Formula; Space group; System; Functional; Remark; Result
BiTeF; P3m1; uniaxial strain ∥ [11-20]: +0.8%; rVV10; -; "energy relative to the unstrained cell 0.279 meV/atom; uniaxial stress, positive in tension 0.433 GPa"
LaRu2Si2N; I4/mmm; uniaxial strain ∥ [110]: -3%; PET-OMat-S (machine-learned potential); -; "energy relative to the unstrained cell 7.701 meV/atom; uniaxial stress, positive in tension -5.064 GPa"
rhombohedral vanadium sesquioxide; -; biaxially strained by +2% in the (11-20) plane; PET-OMat-S (machine-learned potential); doubtful: it relaxed to a cell whose proportions differ from the given one's by over 8%; "energy relative to the unstrained cell 6.723 meV/atom; mean in-plane stress, positive in tension 5.001 GPa"
Sr6Ca2N4Se; R3m; biaxially strained by +0.8% in the (0001) plane; r2SCAN+D4; -; "energy relative to the unstrained cell 0.822 meV/atom; mean in-plane stress, positive in tension 0.610 GPa"
Ga4Al2N4SbP; Cm; +3% (100) biaxial strain, out-of-plane dimension fixed; PET-OMat-S (machine-learned potential); -; "energy relative to the unstrained cell 23.02 meV/atom; mean in-plane stress, positive in tension 7.536 GPa"
ordered Mg0.5Zn0.5Te; I-42d; biaxially strained by -1% in the (110) plane; r2SCAN meta-GGA; -; "energy relative to the unstrained cell 1.443 meV/atom; mean in-plane stress, positive in tension -0.745 GPa"
NbFe2In; Fm-3m; +2% biaxial strain in the (110) plane, other dimensions held; r2SCAN meta-GGA; -; "energy relative to the unstrained cell 16.34 meV/atom; mean in-plane stress, positive in tension 8.817 GPa"
Li5HF4; R-3m; biaxially strained by +3% in the (0001) plane; DFT (PBEsol); -; "energy relative to the unstrained cell 6.692 meV/atom; mean in-plane stress, positive in tension 4.198 GPa"
ordered Cd0.75Zn0.25S0.25Te0.75; R3m; biaxially strained by -3% in the (11-20) plane; r2SCAN meta-GGA; -; "energy relative to the unstrained cell 13.51 meV/atom; mean in-plane stress, positive in tension -2.322 GPa"
CsAgHfF6; P312; +4.5% shear strain between [1-100] and [11-20]; vdW-DF-cx; -; "energy relative to the unstrained cell 0.441 meV/atom; shear stress 0.161 GPa"
SnS2; Fd-3m; -1.2% uniaxial strain along [001]; CHGNet 0.3.0 (machine-learned potential); -; "energy relative to the unstrained cell 0.158 meV/atom; uniaxial stress, positive in tension -0.185 GPa"
InAlSb2; P3m1; -2.25% biaxial strain in the (0001) plane, other dimensions held; r2SCAN+rVV10; -; "energy relative to the unstrained cell 13.37 meV/atom; mean in-plane stress, positive in tension -3.099 GPa"
Rh-Ir compound Rh3Ir; Pm-3m; uniaxial strain ∥ [001]: -3%; PET-OMat-S (machine-learned potential); -; "energy relative to the unstrained cell 13.05 meV/atom; uniaxial stress, positive in tension -9.915 GPa"
ordered Ge0.5Si0.5C; P-4m2; biaxially strained by +3% in the (001) plane; DFT (PBEsol); -; "energy relative to the unstrained cell 22.71 meV/atom; mean in-plane stress, positive in tension 10.70 GPa"
cubic Na3Sb; Fm-3m; -0.5% uniaxial strain along [001]; MACE-MPA-0 (machine-learned potential); -; "energy relative to the unstrained cell 0.010 meV/atom; uniaxial stress, positive in tension -0.024 GPa"
GaAl2BP4; R3m; +2.4% (0001) biaxial strain, out-of-plane dimension fixed; r2SCAN meta-GGA; -; "energy relative to the unstrained cell 14.47 meV/atom; mean in-plane stress, positive in tension 5.021 GPa"
ordered Ge0.125Si0.875; P-4m2; uniaxial strain ∥ [001]: -4.5%; GFN1-xTB (tight binding); -; "energy relative to the unstrained cell 11.68 meV/atom; uniaxial stress, positive in tension -3.548 GPa"
GaN (gallium nitride); -; +3% (10-10) biaxial strain, out-of-plane dimension fixed; WC; -; "energy relative to the unstrained cell 27.40 meV/atom; mean in-plane stress, positive in tension 11.80 GPa"
orthorhombic silicon disulfide; -; uniaxial strain ∥ [010]: -1.5%; PBEsol+D3(BJ); doubtful: it relaxed to a cell whose proportions differ from the given one's by over 8%; "energy relative to the unstrained cell 0.113 meV/atom; uniaxial stress, positive in tension -0.083 GPa"
AgAlSe2; P3m1; +0.75% uniaxial strain along [1-100]; r2SCAN meta-GGA; -; "energy relative to the unstrained cell 0.297 meV/atom; uniaxial stress, positive in tension 0.592 GPa"
LiScPb2O6; R3; +1.6% uniaxial strain along [11-20], other dimensions held; DFT (PBEsol); -; "energy relative to the unstrained cell 1.836 meV/atom; uniaxial stress, positive in tension 2.908 GPa"
β-TaNO; -; biaxially strained by +1.6% in the (010) plane; r2SCAN meta-GGA; -; "energy relative to the unstrained cell 8.888 meV/atom; mean in-plane stress, positive in tension 8.163 GPa"
ramsdellite titanium dioxide; -; biaxially strained by +1.2% in the (100) plane; r2SCAN meta-GGA; -; "energy relative to the unstrained cell 2.467 meV/atom; mean in-plane stress, positive in tension 2.861 GPa"
ordered Ga0.75Al0.25As0.25Sb0.75; Pmm2; biaxially strained by +2.4% in the (100) plane; SevenNet-0 (machine-learned potential); -; "energy relative to the unstrained cell 7.700 meV/atom; mean in-plane stress, positive in tension 1.786 GPa"
ilmenite-type magnesium metagermanate; -; uniaxial strain ∥ [0001]: -0.5%; DFT (PBEsol); -; "energy relative to the unstrained cell 0.251 meV/atom; uniaxial stress, positive in tension -1.320 GPa"
beryllium cadmium selenide (BeCdSe2); P-4m2; biaxially strained by -0.5% in the (001) plane; r2SCAN+D3(BJ); -; "energy relative to the unstrained cell 0.305 meV/atom; mean in-plane stress, positive in tension -0.411 GPa"
ordered In0.4Ga0.6P0.8Sb0.2; R3m; biaxially strained by -0.8% in the (0001) plane; SOGGA; -; "energy relative to the unstrained cell 1.501 meV/atom; mean in-plane stress, positive in tension -1.201 GPa"
W3MoSe2Te6; P3m1; +2.4% uniaxial strain along [1-100], other dimensions held; rVV10; -; "energy relative to the unstrained cell 5.670 meV/atom; uniaxial stress, positive in tension 2.921 GPa"
Ti-Rh-Cu compound TiRhCu; C2/c; biaxially strained by +1.5% in the (010) plane; MACE-MPA-0 (machine-learned potential); -; "energy relative to the unstrained cell 6.044 meV/atom; mean in-plane stress, positive in tension 4.473 GPa"
Sr2MnO2Cl2; I4/mmm; +1.6% uniaxial strain along [001], other dimensions held; PET-OMat-S (machine-learned potential); -; "energy relative to the unstrained cell 0.924 meV/atom; uniaxial stress, positive in tension 0.900 GPa"
ZrS2 (zirconium disulfide); P6_3mc; uniaxial strain ∥ [0001]: +2.4%; rev-vdW-DF2; -; "energy relative to the unstrained cell 1.192 meV/atom; uniaxial stress, positive in tension 0.673 GPa"
Sr2CuInO3S; P4/nmm; biaxially strained by -0.8% in the (001) plane; DFT (PBEsol); -; "energy relative to the unstrained cell 1.161 meV/atom; mean in-plane stress, positive in tension -1.469 GPa"